orthorhombic Cr₈GaGe₃C₄ [Pmm2, orthorhombic] was studied in r2SCAN meta-GGA, where its formation enthalpy equals -0.06 eV atom⁻¹.
Ba2HfO4 [I4/mmm] was studied in r2SCAN meta-GGA, where its formation enthalpy equals -3.42 eV atom⁻¹.
Within r2SCAN meta-GGA, hexagonal CaZn₃S₄ [P6₃/mmc, hexagonal] is found to have a formation enthalpy of -1.04 eV atom⁻¹.
Within r2SCAN+rVV10, monoclinic CuSeS₃ [C2, monoclinic] is found to have a formation enthalpy of 0.03 eV atom⁻¹.
Within r2SCAN+rVV10, monoclinic HoMnPS [P2₁/c, monoclinic] is found to have a formation enthalpy of -1.46 eV atom⁻¹.
Within r2SCAN meta-GGA, monoclinic YCoHfN₃ [C2/m, monoclinic] is found to have a formation enthalpy of -1.21 eV atom⁻¹.
Within r2SCAN meta-GGA, monoclinic CuGaMoO₅ [C2/m, monoclinic] is found to have a formation enthalpy of -1.73 eV atom⁻¹.
Within r2SCAN meta-GGA, orthorhombic La₂ZrO₅ [Pbam, orthorhombic] (non-spin-polarized) is found to have a formation enthalpy of -3.69 eV atom⁻¹.